{"compound": "Hf2Fe5GeB2", "space_group": "P4/mbm, no. 127", "method": "DFT-r2SCAN", "formation energy [eV/atom]": -0.29}
{"compound": "LiVO2(IO3)2", "space_group": "P2_1/c, no. 14", "method": "r2SCAN shifted to the HSE06 gap", "refractive index at long wavelengths": 2.11, "electronic permittivity": 4.47, "refractive index at 589 nm": 2.19, "birefringence at long wavelengths": 0.241, "birefringence at 589 nm": 0.275, "Abbe number": 21}
{"compound": "Pd3Pt4Ag2", "space_group": "P3m1, no. 156", "method": "DFT-r2SCAN", "plasma frequency [eV]": 6.23, "rms Fermi velocity [×10⁵ m/s]": 4.98, "resistivity times mean free path [×10⁻¹⁶ Ω m²]": 7.16, "lowest plasma frequency [eV]": 3.98, "highest plasma frequency [eV]": 7.09, "resistivity times mean free path along best axis [×10⁻¹⁶ Ω m²]": 5.36}
{"compound": "NbZn13", "space_group": "C2/m, no. 12", "method": "DFT-r2SCAN", "formation energy [eV/atom]": 0.00}
{"compound": "Zr3RhPd2Zn3", "space_group": "P-62m, no. 189", "method": "DFT-r2SCAN", "permittivity at 633 nm (ε1)": 5.5, "permittivity at 633 nm (ε2)": 21}
{"compound": "CaSn5", "space_group": "P6/mmm, no. 191", "method": "DFT-r2SCAN", "nearest neighbours (Sn–Sn) [Å]": 3.03, "nearest neighbours (Ca–Sn) [Å]": 3.23}
{"compound": "C3H2AgN3O3", "space_group": "P2_1/c, no. 14", "method": "r2SCAN+rVV10", "energy above hull [meV/atom]": 456, "cohesive energy [eV/atom]": 4.69, "density [g/cm³]": 3.14}
{"compound": "C16H12N2O4PbS", "space_group": "P-1, no. 2", "method": "r2SCAN+rVV10", "formation energy [eV/atom]": -0.26}
{"compound": "Ca2MgIn2", "space_group": "P4/mbm, no. 127", "method": "DFT-r2SCAN", "plasma frequency [eV]": 4.60, "rms Fermi velocity [×10⁵ m/s]": 6.76, "resistivity times mean free path [×10⁻¹⁶ Ω m²]": 16.8, "lowest plasma frequency [eV]": 3.93, "highest plasma frequency [eV]": 4.91, "resistivity times mean free path along best axis [×10⁻¹⁶ Ω m²]": 16.2}
{"compound": "CaCrO2I", "space_group": "C2/m, no. 12", "method": "r2SCAN+U", "mean electron effective mass [m_e]": 1.90}
{"compound": "Sr3Co2RuO9", "space_group": "P1", "method": "r2SCAN+U", "elastic constant (C45) [GPa]": 2.0, "elastic constant (C46) [GPa]": -10.0, "elastic constant (C56) [GPa]": 10.7}
{"compound": "C12H11NO3", "space_group": "P-1, no. 2", "method": "DFT-HSE06", "theoretical least direct gap [eV]": 4.37, "theoretical band gap with spin-orbit coupling [eV]": 4.23}
{"compound": "CaLa2Au2", "space_group": "P4/mbm, no. 127", "method": "DFT-r2SCAN", "electrons per atom (filled shells, La 5d)": 2.4, "band centre from the Fermi level (filled shells, La 5d) [eV]": -1.88, "electrons per atom (filled shells, La 4f)": 0.2, "band centre from the Fermi level (filled shells, La 4f) [eV]": -1.93, "electrons per atom (filled shells, Au 5d)": 9.6, "band centre from the Fermi level (filled shells, Au 5d) [eV]": -4.95}
{"compound": "Sr2Cu3AuAs4", "space_group": "P-4m2, no. 115", "method": "DFT-r2SCAN", "states at Fermi level with spin-orbit coupling [per eV per atom]": 0.37}
{"compound": "Cs2SnSeS2", "space_group": "C2/m", "method": "r2SCAN+rVV10", "energy above hull [meV/atom]": 0.0, "cohesive energy [eV/atom]": 3.46, "density [g/cm³]": 3.98, "formation energy with spin-orbit coupling [eV/atom]": -1.147}
{"compound": "LaCu4Al", "space_group": "Cmmm, no. 65", "method": "DFT-r2SCAN", "bulk modulus [GPa]": 104}